First-principles data

Compound & Space group & Case & Functional & Remark & Result \\
\hline
amorphous SiO2 with 4.1 OH per nm² & - & reaction [C2H3O2]* + Ti(NMe2)4 → NMe2* + [C2H3O2]Ti(NMe2)3 (Ti(NMe2)4 = tetrakis(dimethylamido)titanium) at a full inhibitor layer of acetic acid (bound by AcOH + OH* → C2H3O2* + H2O; 3.4 per nm²), less one molecule per cell,, 1.45 nm² cell & r2SCAN+rVV10 & an unconfirmed saddle; one patch of a glass that a learned potential made; the slab has a lower form & atoms-in-molecules (AIM) charge of the reacting Si atom at the transition state 3.31 e; atoms-in-molecules (AIM) charge of the reacting O atom at the transition state -1.42 e; atoms-in-molecules (AIM) charge of the reacting Ti atom at the transition state 2.06 e; atoms-in-molecules (AIM) charge of the reacting N atom at the transition state -1.20 e \\
coincidence interface of tetragonal MoSi2(110) with N-terminated wurtzite AlN(000-1) & - & 4:9 supercell match, relative rotation 0.1°, with the strain (-2.8% and -3.1%) applied to AlN & r²SCAN & an idealized interface; a lower structure may exist & shortest Mo–Al interatomic distance across the interface 3.15 Å; shortest Mo–N interatomic distance across the interface 2.15 Å; shortest Si–Al interatomic distance across the interface 2.70 Å; shortest Si–N interatomic distance across the interface 1.78 Å \\
iridium (Ir) & Fm$\bar{3}$m, no. 225 & substitutional In (Ir site) at the 1/2⟨110⟩ dislocation of 60° character, b = 1/2⟨110⟩, ξ ∥ ⟨110⟩, (111) glide plane, defect repeated periodically every 8.1 Å along the line & r2SCAN on PBEsol geometries & this method missed its lab check in other metals & E$_{b}$ to the dislocation, positive if attractive 1.10 eV \\
Si(100)-(2×1) with two H per dimer, one on each dimer atom & - & reaction MoO2Cl2 → MoO2Cl* + Cl* (opening one of the surface's Si-Si bonds), 1.18 nm² supercell & r2SCAN+rVV10 & other bonds change too & length of the Mo-Si bond created by the reaction, measured in the product 2.59 Å; length of the Cl-Si bond created by the reaction, measured in the product 2.10 Å \\
HF/H$_{3}$O⁺ pathway for Si–O cleavage of the SiO_xN_y model cluster Si(NHSiH$_{3}$)$_{2}$(OH)-OSiH$_{3}$ in water & - & extra explicit H2O: 3, etchant: 1 mol/L, preassociated, mechanism: associative & ωB97M-V/C-PCM//B3LYP-D4 & this method missed its lab check; the change with temperature is unreliable & log10 of the pseudo-first-order Eyring rate constant per bond in s⁻¹ at 80 °C and 1 mol/L preassociated etchant 6.7 \\
gas-phase reaction Si(iPr)(OMe)3 → SiH(OMe)3 + propene & - & - & CCSD(T)//PBE0-D3(BJ) & not checked against measurements & one-step activation enthalpy at 298 K 349.9 kJ/mol \\
aqueous cleavage of the Si-O bond of SiF3-OAs(OH)2 (a cluster model of arsenic-doped oxide) by HF with H3O⁺ & - & explicit solvation by 3 extra waters, 1 molar etchant in preassociated form, associative channel, distinct from the lowest channel identified & ωB97M-V/C-PCM//B3LYP-D4 & this method missed its lab check & free energy of activation ΔG$_{act}$ (25 °C, max. rise from reactants or any prior minimum) 42.5 kJ/mol \\
the reaction cyclo[CH2CH2CH2CH2CH2CH2CH2CH]* → cyclo[CH2CH2CH2CH2CH2CH2CHCH]* + H* on Rh(111) & - & - & optB88-vdW//rev-vdW-DF2 & the same calculation in rev-vdW-DF2 missed its lab check & transition-state energy relative to the adsorbed reactant 0.39 eV \\
LaRh2Si2 & I4/mmm & r2SCAN structure & r2SCAN+SOC + Boltzmann transport with a constant mean free path & the same calculation in r2SCAN missed its lab check; a component's sign depends on the scattering that is assumed & ordinary Hall coefficient R$_{0}$ at 295 K in a weak field parallel to a (negative for electron-like carriers) 2.93 ×10⁻¹⁰ m³/C; ordinary part of the weak-field Hall coefficient at 295 K for H//c (R$_{H}$ < 0 if electron-like) -4.51 ×10⁻¹⁰ m³/C; orientation-averaged normal Hall coefficient at 295 K (low field, negative for n-type conduction) 0.453 ×10⁻¹⁰ m³/C \\
low-density a-InGaZnO$_{4}$ (ρ = 5.53 g/cm³) & - & O atom (bonded to 1 In, 1 Ga and 1 Zn; 2.78 Å from the defect) at an O vacancy holding one H (charge -1; as H on metal; the missing O was bonded to 1 In, 2 Ga and 1 Zn; nearest metals Ga at 1.8 Å, In at 2.5 Å, Ga at 2.5 Å, Zn at 2.7 Å and Zn at 2.9 Å) & r²SCAN & such values missed their lab check; a learned potential made the glass; it may ionize in a larger cell; metals trap two of the electrons, and in HSE06 such forms are almost never as stable as charge +1; includes a lasting rearrangement of the glass & C_Q (e²qQ/h) of ¹⁷O 5.03 MHz; quadrupolar asymmetry 0.50 \\
CuAl2 & I4/mcm & randomly placed Al vacancies, 6.2 per 100 lattice sites, or 9% of the Al sites & GGA-PBEsol & - & typical nearest-neighbor distance d(Cu–Cu) 2.36 Å; typical distance d(Cu–Al) to the closest Al atom 2.51 Å; typical nearest-neighbor distance d(Al–Al) 2.70 Å \\
gaseous (cyclopentadienyl)trimethoxotitanium (TiCp(OMe)3) & - & O atom (bonded to C and Ti; one of 3 alike), one molecule in free space & RPBE ΔSCF on r2SCAN+rVV10 geometries & - & binding energy E$_{b}$ of the oxygen 1s level with respect to the vacuum level on a scale anchored to one measured peak 536.44 eV; O 1s chemical shift referenced to the oxygen atom bonded to 2 H in the free H$_{2}$O molecule -3.46 eV \\
gas-phase reaction Al(CH2CHCH2)Cl2 → Al(CH2CHCH)Cl + HCl & - & - & ωB97M(2)//PBE0-D3(BJ) & not checked against measurements & ΔH_298K of reaction 236.6 kJ/mol \\
CHNC adsorbed on Ni-terminated δ-Ni2Si(100) (axes b < a < c) & - & - & rev-vdW-DF2 & - & smallest bond length between C of the adsorbate and Ni of the surface 1.89 Å; longest C-N bond length in the adsorbate 1.34 Å; d(C–H) in the adsorbate 1.10 Å \\
the third intermediate in the aqueous cleavage of the Si-N bond of Si(NHSiH3)(NH2)2-NHSiH3 (a cluster model of silicon nitride) by acid hydrolysis with H3O⁺ & - & 3 further explicit waters, etchant at 1 mol/L, associative path; at this point: adduct & B3LYP-D4/C-PCM & - & d(Si–N) for the bond to the leaving group 1.788 Å; Si–O bond distance (new bond) 1.757 Å; ∠(new ligand–central atom–leaving group) 89 deg \\
bare, unpassivated NiSi(010) (space group No. 62, Pnma setting, b shortest) & - & O atom (bonded to H and C, and to Ni of the surface) of intact adsorbed HCOOH, 0.89 nm⁻² coverage & r2SCAN+rVV10 & the thin slab distorts; the surface is metastable, as it has a lower form & interatomic distance between bonded O and H atoms 0.97 Å; interatomic distance between bonded O and C atoms 1.47 Å; distance from adsorbate O to the bonded surface Ni atom 2.08 Å; height above the topmost non-hydrogen atom of the adsorbate-free surface 1.9 Å \\
amorphous Si$_{2}$N$_{2}$O surface terminated with 1.7 NH$_{2}$, 3.4 OH and 3.4 NH groups per nm² & - & reaction O-H* + SnCl4 → O-SnCl3* + HCl, surface cell area 1.18 nm², p = 10 Pa & transition-state theory on rev-vdW-DF2//r2SCAN+rVV10 & this method missed its lab check on sticking probabilities; its edge-sharing tetrahedra may be unusually reactive; one patch of a glass that a learned potential made; the slab has a lower form; with estimated vibrations & activation energy of the reaction from the adsorbed state, from the local Arrhenius slope at 250 °C 0.75 eV; log10 of the surface reaction rate constant relative to the adsorbed state, k in s⁻¹, T = 250 °C 5.2; log10(k$_{rev}$/s⁻¹) at 250 °C 11.8; log10 of the reaction probability at 250 °C -3.7 \\
dissociative electron capture by gaseous Si$_{2}$H$_{3}$ to give SiH$_{2}$Si + H⁻ & - & parent molecule: disilenyl radical & r2SCAN-D4//ωB97X-D3(BJ) & not checked against measurements & thermodynamic energy threshold E$_{thr}$ at 0 K 2.25 eV \\
gaseous dmap & - & name: 1-dimethylamino-2-propoxyl radical & ωB97M-V//ωB97X-D3(BJ) & - & O 2p character of the vertically ionized orbital 85 %; H 1s character of the vertically ionized orbital 7 %; C 2p character of the vertically ionized orbital 6 %; r.m.s. radius of the orbital that loses an electron on vertical ionisation 1.2 Å \\
the gas-phase protolysis MoCl4 + HI → MoCl3I + HCl & - & - & PW6B95-D3(BJ)//ωB97X-D3(BJ) & the same calculation in ωB97M-V missed its lab check on transition metals' reaction enthalpies & 298 K reaction enthalpy -10.6 kJ/mol \\
Ce-substituted Pbca HfO$_{2}$ (antipolar orthorhombic), Ce/(all cations) = 6.25% & - & in-plane cell vectors of the polar phase's (001) plane scaled by -3% biaxial strain, own orientation of lowest energy, one special quasi-random Hf$_{30}$Ce$_{2}$O$_{64}$ cell & r2SCAN+rVV10 & - & average QTAIM atomic charge of Ce 2.41 e; average QTAIM atomic charge of Hf 2.73 e; average QTAIM atomic charge of O -1.35 e \\
gaseous AlHF2 & - & name: difluorohydridoaluminium & ωB97M-V//ωB97X-D3(BJ) & - & Al 3p weight in the excess-electron MO of the relaxed anion 48 %; Al 3s weight in the excess-electron MO of the relaxed anion 27 %; H 1s weight in the excess-electron MO of the relaxed anion 7 %; F 2p weight in the excess-electron MO of the relaxed anion 7 %; excess-electron MO fraction outside the free atoms' occupied AO shells (optimized anion) 10 %; rms radius of the added electron's orbital at the anion equilibrium geometry 2.1 Å \\
O(2×2)/Ru(0001) surface with hcp-site O at 1/4 ML coverage & - & O atom (in C5O5W; bonded to C; one of 3 alike) of reacted W(CO)6 (split into C5O5W (on Ru) and CO (on Ru)), 0.99 nm⁻² coverage & RPBE ΔSCF on r2SCAN+rVV10 geometries & its lab check passed, but had no case like this; other products may be lower & O 1s core-level binding energy relative to E$_{F}$ (calibrated against one experimental peak) 532.33 eV \\
Cl on O's site in a stack of monoclinic HfO$_{2}$(010) between TiN(001) electrodes with 7.5 more O per nm² & - & in the m-HfO$_{2}$ dielectric, 9.6 Å from the terminating plane of the electrode at interface 1, first shell of 3 Hf, density per area 9.4×10¹³ cm⁻² & r²SCAN & one site in one model & charge state q(E$_{F}$ = E$_{F}$,electrode) 1 e; number of electrons transferred from the defect to the electrode (Bader) 0.34; QTAIM atomic charge of Cl -0.68 e; nearest-neighbor distance of the Cl atom, to Hf 2.38 Å \\
Ag-substituted m-phase ZrO$_{2}$ (P21/c) with an Ag cation fraction of 6.25% and a compensating O-vacancy fraction of 4.69% & - & 0 GPa, Zr$_{30}$Ag$_{2}$O$_{61}$ quasirandom supercell, single configuration & r²SCAN & - & ε$_{r}$^S (static, mean) 19.5; smallest principal component of the clamped static dielectric tensor 16.7; ε$_{2}$^S (static, ε$_{1}$^S ≤ ε$_{2}$^S ≤ ε$_{3}$^S, principal values) 20.5; largest principal low-frequency dielectric constant, clamped (fixed strain) 21.3 \\
4H-SiC & P63mc & interstitial H next to interstitial N, 4H polytype, charge +1, Cs symmetry, local vibrational mode: the 3rd highest of 5, mainly a stretch of C-N & r²SCAN & - & harmonic wavenumber shift Δν for ¹⁵N-for-¹⁴N substitution at the defect's nitrogen atom -21.4 cm-1; Δν$_{harm}$ (¹²C→¹³C, one C at 1.09 Å from defect H) -27.6 cm-1 \\
amorphous oxide of In and Ga in the atomic ratio 3:1 & - & O atom (bonded to 3 In; 2.78 Å from the defect) at an O vacancy holding two H (charge 0; as two H on metals; the missing O was bonded to 3 In; nearest metals In at 1.9 Å, In at 2.1 Å, In at 2.1 Å, In at 3.7 Å and In at 3.7 Å) & HSE06 on r2SCAN geometries & such values missed their lab check; a learned potential made the glass & C_Q (e²qQ/h) of ¹⁷O 6.42 MHz \\
F-doped Σ5 (210)[001] symmetric tilt grain boundary of bcc Mo & - & solute in its most stable interstitial site, area per solute 0.89 nm² & r²SCAN & this method missed its lab check & solute segregation energy, referenced to a substitutional site in bulk Mo (negative values favour segregation) -2.67 eV \\
polar orthorhombic (Pca21) Hf0.5Zr0.5O2 with Ca on 3.12% of the cation sites and compensating vacancies on 1.56% of the O sites & - & (001) film at 0% biaxial strain, one quasi-random Zr16Hf15CaO63 cell, single domain, axis 1 the long one and 3 along the polarization as counted from fluorite & r2SCAN+rVV10 & - & clamped-ion e33 0.60 C m⁻²; e33^int -1.98 C m⁻²; unrelaxed-ion elastic constant C33 430 GPa \\
substitutional Ni at the Ru site 0.2 Å below the Ru/Si-terminated (110) surface of CsCl-type RuSi & - & - & r2SCAN+rVV10 on rescaled rev-vdW-DF2 geometries & the same calculation in rev-vdW-DF2 missed its lab check on pure metals & substitutional formation energy referenced to ferromagnetic solid Ni and to solid Ru 0.47 eV; E$_{seg}$ (vs. equivalent site 4.2 Å deep, negative when this site is preferred) -0.81 eV \\
chlorine adatom on a clean gold (111) surface & - & adsorbate density 0.86 nm^-2 & r2SCAN+rVV10 & the real surface's reconstruction is left out & E$_{def}$(surface) 0.20 eV; interaction energy between the distorted adsorbate and distorted surface -2.89 eV; change in nonlocal dispersion energy on adsorption -0.20 eV; zero-point energy change upon adsorption (ΔZPE) 0.02 eV; ω$_{max}$ of the adsorbate (harmonic) 203 cm-1 \\
polar orthorhombic (Pca21) ZrO2 with Y on 6.25% of the cation sites and compensating vacancies on 1.56% of the O sites & - & (001) film at -2% biaxial strain, one quasi-random Zr30Y2O63 cell, uniform polarization reversal with oxygen crossing the cation planes, through Pbcm & GGA-PBEsol & not checked against measurements & ferroelectric switching barrier 120.4 meV per formula unit; relative energy of the reversed state (initial state = 0, dopants not redistributed) 1.9 meV per formula unit; ferroelectric polarization P$_{s}$ along c, half of the total reversal 2P_s 65.9 μC/cm2 \\